First-principles data

According to r2SCAN on HSE06 geometries, a fluorine–magnesium defect pair (F(O)–Mg(Ti)) in tetragonal strontium titanium oxide (I4/mcm) (charge 0, spin 1/2, on the O site with 4 Sr and 2 Ti at a mean 2.49 Å, about C1 symmetry, nucleus: Ti with 6 O at 1.85 to 2.09 Å, 2.02 Å from the atom with the most spin) (remark: this charge is never the stable one; some of the distortion may be the host's own; in a test radical the isotropic part was over 25% off the all-electron value) has an isotropic part of the ⁴⁷Ti hyperfine tensor of 4.75 MHz and a dipolar hyperfine constant T for ⁴⁷Ti (A∥ = a_iso + 2T) of -0.25 MHz.
According to PBEsol on HSE06 geometries, an aluminum–fluorine defect pair (Al(Ti)–F(O)) in rutile titania (charge -1, spin 1/2, about C1 symmetry, nucleus: Ti with 6 O at 1.92 to 2.00 Å, 3.57 Å from the atom with the most spin, mean of 2 alike) (remark: hardly checked against measurements for such a metal; much of the isotropic part may be the PAW potential's error; the orbital term is left out, and may be large) has an isotropic part of the ⁴⁷Ti hyperfine tensor of -0.26 MHz.
At the HSE06 hybrid DFT level, an aluminum–titanium defect pair (Al(Hf)–Ti(Hf)) in ordered Hf₀.₅Zr₀.₅O₂ (Pc) (polar orthorhombic phase, Hf and Zr in alternate (001) planes, charge 0, spin 1/2, about C1 symmetry, nucleus: Ti with 7 O at 1.84 to 2.71 Å, part of the defect, 2.71 Å from the atom with the most spin) (remark: transition-metal guests' couplings missed their lab check; a lower, rearranged state exists) shows an isotropic part of the ⁴⁷Ti hyperfine tensor of 0.97 MHz and a dipolar hyperfine constant T for ⁴⁷Ti (A∥ = a_iso + 2T) of -0.07 MHz.